ωB97M-V/C-PCM//B3LYP-D4 predicts that the aqueous cleavage of the Si-O bond of Si((CH2)3NH2)(OH)2-OSiH3 (a cluster model of a low-k film or a silane's monolayer) by acid hydrolysis with H3O⁺ (3 further explicit waters, etchant at 1 mol/L, associative path) (remark: this method missed its lab check; in ωB97M-V/SMD it lies below a neighboring minimum, so is no barrier from that side) has a ΔG(separated reactants → TS2) at 25 °C (H transfer) of 52.2 kJ mol⁻¹ and a Gibbs free energy of TS3 (Si-O bond cleavage and H transfer) relative to the separated reactants at 25 °C of 47.6 kJ mol⁻¹. LC-ωPBE-D3(BJ)/SMD//B3LYP-D4 gives the reaction of In(OH)2(H2O)–OIn(OH)2(H2O) (model compound for In2O3) with HF and the H3O⁺ ion that cleaves the In–O linkage in water (3 further explicit waters, etchant at 1 mol/L, its parts already together, a path on which the metal first binds the new group) (remark: this method missed its lab check; includes the metal's uptake of water; the metal may hold too few waters; forms with a further bridge, which can be much lower, were left out) a relative Gibbs energy of TS2 (2 H transfers, 25 °C, separated reactants = 0) of -98.3 kJ mol⁻¹, a relative free energy of the bond-intact second intermediate bearing a new non-aqua ligand on the metal (25 °C, sum of isolated reactants set to zero) of -97.2 kJ mol⁻¹, a ΔG(TS3, In–O cleavage) vs. separated reactants at 25 °C of -96.4 kJ mol⁻¹ and a relative Gibbs energy of the post-reaction complex (25 °C, separated reactants as zero) of -116.3 kJ mol⁻¹. PBE0-D3(BJ)/SMD//B3LYP-D4 gives aqueous-phase silicon–oxygen bond scission by H3PO4 in silicon oxynitride modeled as the Si(OSiH3)2(NH2)-OSiH3 cluster (3 further explicit waters, etchant at 1 mol/L, associative path) (remark: this method missed its lab check; no saddle was found, so a constrained structure stands in for it) a Gibbs free energy ΔG at 25 °C of the second transition state, in which the Si–O bond breaks and H is transferred, referenced to infinitely separated reactants of 26.2 kJ mol⁻¹. ωB97M-V/C-PCM//B3LYP-D4 gives the aqueous cleavage of the Ti-N bond of Ti(OOH)(OH)2-NHTi(OH)3 (a cluster model of titanium nitride in peroxide) by HF2⁻ (3 further explicit waters, etchant at 1 mol/L, a path on which the metal first binds the new group) (remark: this method missed its lab check; no saddle was found, so a constrained structure stands in for it; a structure keeps a stray imaginary mode; includes the metal's uptake of water; the metal may hold too few waters; forms with a further bridge, which can be much lower, were left out) a ΔG(isolated reactants → transition state 2) for cleavage of the Ti–N bond at 25 °C of -38.8 kJ mol⁻¹. PBE0-D3(BJ)/SMD//B3LYP-D4 gives the aqueous cleavage of the Ti-N bond of Ti(OOH)(OH)2-NHTi(OH)3 (a cluster model of titanium nitride in peroxide) by HCl (3 further explicit waters, etchant at 1 mol/L, its parts already together, a path on which the metal first binds the new group) (remark: this method missed its lab check; no saddle was found, so a constrained structure stands in for it; includes the metal's uptake of water; the metal may hold too few waters; forms with a further bridge, which can be much lower, were left out) a ΔG(isolated reactants → transition state 2) for cleavage of the Ti–N bond at 25 °C of 17.9 kJ mol⁻¹. ωB97M-V/SMD//B3LYP-D4 gives aq. Br2 oxidation of InCl2(H2O)-SbH2 (In-Sb bond, InSb cluster model) (3 further explicit waters, etchant at 1 mol/L, multistep oxidation) (remark: this method missed its lab check; the vibrations don't confirm a saddle; includes the metal's uptake of water; the metal may hold too few waters) a ΔG(isolated reactants → transition state 2) for cleavage of the In–Sb bond at 25 °C of -164.2 kJ mol⁻¹. ωB97M-V/SMD//B3LYP-D4 predicts that the aqueous oxidation of the Ge-Si bond of Ge(SiH3)(OH)F-SiH3 (a cluster model of SiGe) by H2O2 (3 further explicit waters, etchant at 1 mol/L, multistep oxidation) (remark: this method missed its lab check; in ωB97M-V/SMD it lies below a neighboring minimum, so is no barrier from that side) has a Gibbs energy change from the separated reactants to transition state 2 (Ge–Si bond scission accompanied by 2 hydrogen transfers) at 25 °C of 62.0 kJ mol⁻¹. LC-ωPBE-D3(BJ)/SMD//B3LYP-D4 gives acid-mediated (H3O⁺) hydrolytic scission of the Si–O bond in aqueous SiF3-OSn(OH)3 (a molecular model of tin silicate) (3 further explicit waters, etchant at 1 mol/L, associative path) (remark: this method missed its lab check; a structure keeps a stray imaginary mode; includes the metal's uptake of water; the metal may hold too few waters; forms with a further bridge, which can be much lower, were left out) a relative Gibbs energy of TS2 (2 H transfers, 25 °C, separated reactants = 0) of 8.8 kJ mol⁻¹. LC-ωPBE-D3(BJ)/SMD//B3LYP-D4 gives the aqueous cleavage of the Si-O bond of Si(OH)2F-OH by HF with HCl (3 further explicit waters, etchant at 1 mol/L, its parts already together, associative path) (remark: this method missed its lab check; in ωB97M-V/SMD it lies below a neighboring minimum, so is no barrier from that side) a ΔG(separated reactants → TS2) at 25 °C (H transfer) of 23.2 kJ mol⁻¹. ωB97M-V/SMD//B3LYP-D4 gives Si–O bond cleavage in Si(OSiH3)F2-OSiH3 (a cluster model of SiO2) by H3PO4 in aqueous solution (4 further explicit waters, etchant at 1 mol/L, associative path) (remark: this method missed its lab check; in ωB97M-V/SMD it lies below a neighboring minimum, so is no barrier from that side) a ΔG(separated reactants → TS2) at 25 °C (H transfer) of 47.1 kJ mol⁻¹. ωB97M-V/C-PCM//B3LYP-D4 predicts that H3O⁺-mediated Ge–O bond hydrolysis in Ge(OH)3–OGe(OH)3 (GeO2 cluster model) in aqueous solution (4 further explicit waters, etchant at 1 mol/L, associative path) (remark: this method missed its lab check; in ωB97M-V/SMD it lies below a neighboring minimum, so is no barrier from that side; probably too high, as the hydronium must stay beside the bond) has a ΔG(separated reactants → TS2) at 25 °C (H transfer) of 40.3 kJ mol⁻¹ and a Gibbs energy ΔG of transition state 3 (hydrogen transfer step) with respect to infinitely separated reactants at 25 °C of 35.4 kJ mol⁻¹. LC-ωPBE-D3(BJ)/SMD//B3LYP-D4 gives the aqueous cleavage of the Si-O bond of Si(OH)3-OB(OH)3⁻ (a cluster model of borosilicate glass) by water (helped by NH3) (3 further explicit waters, etchant at 1 mol/L, associative path) (remark: this method missed its lab check; in ωB97M-V/SMD it lies below a neighboring minimum, so is no barrier from that side) a ΔG(separated reactants → TS2) at 25 °C (H transfer) of 52.9 kJ mol⁻¹. r2SCAN-D4/SMD//B3LYP-D4 predicts that water attack on cluster-modeled SiGe (Ge(SiH3)(OH)2-SiH3) with Ge-Si bond rupture in aqueous solution (6 further explicit waters, in pure water, direct path with no adduct) (remark: this method missed its lab check; in ωB97M-V/SMD it lies below a neighboring minimum, so is no barrier from that side) has a relative Gibbs energy of TS2 (2 H transfers, 25 °C, separated reactants = 0) of 120.5 kJ mol⁻¹. ωB97M-V/C-PCM//B3LYP-D4 gives the oxidative attack of aqueous H2O2, together with NH3, on the Ge–Si bond of the SiGe model cluster Ge(OH)3-SiH3 (3 further explicit waters, etchant at 1 mol/L, its parts already together, multistep oxidation) (remark: this method missed its lab check; no saddle was found, so a constrained structure stands in for it) a ΔG(isolated reactants → transition state 2) for cleavage of the Ge–Si bond at 25 °C of 23.6 kJ mol⁻¹. PBE0-D3(BJ)/SMD//B3LYP-D4 predicts that the breaking of the Si-Si bond in SiH2-SiH2 by HF2⁻ in water (amorphous silicon modeled as the ring SiH2(SiH2)5) (3 further explicit waters, etchant at 1 mol/L, associative path) (remark: this method missed its lab check; no saddle was found, so a constrained structure stands in for it) has a ΔG‡ of TS2 (Si–Si scission, 25 °C) measured from the separated reactants of 101.8 kJ mol⁻¹. PBE0-D3(BJ)/SMD//B3LYP-D4 predicts that the aqueous oxidation of the Si-P bond of SiH2(OH)-PH2 (a cluster model of phosphorus-doped silicon) by H2SO5 (3 further explicit waters, etchant at 1 mol/L, its parts already together, multistep oxidation) (remark: this method missed its lab check; in ωB97M-V/SMD it lies below a neighboring minimum, so is no barrier from that side) has a relative Gibbs energy of TS2 (2 H transfers, 25 °C, separated reactants = 0) of -327.3 kJ mol⁻¹ and a ΔG(TS4) vs. separated reactants (Si–P cleavage, 25 °C) of -334.6 kJ mol⁻¹.